[HSE06 ΔSCF on r2SCAN geometries] HfZrO4 (Pc), F on O's site next to La on Zr's site, polar orthorhombic phase, Hf and Zr in alternate (001) planes, charge 0, on the O site with 2 Zr at 2.04 to 2.16 Å and 1 Hf at 2.13 Å, atom: Hf with 6 O at 2.04 to 2.29 Å and 1 F at 2.11 Å, 2.1 Å from the defect (remark: such values missed their lab check, which had only other elements; the frozen core may make Hf's shifts 10 to 20% too large): core-level Hf 4f binding-energy shift (relative to the perfect crystal) = 0.16 eV
[DFT-HSE06] alpha-quartz SiO2 (P3221), C on Si's site next to interstitial Na, charge 0, spin 1/2, about C1 symmetry, nucleus: Si with 4 O at 1.60 to 1.65 Å, 2.69 Å from the atom with the most spin (remark: the isotropic part lacks core polarization): isotropic ²⁹Si hyperfine coupling a = -16.4 MHz, axial ²⁹Si hyperfine coupling b (A∥ = a + 2b) = -1.85 MHz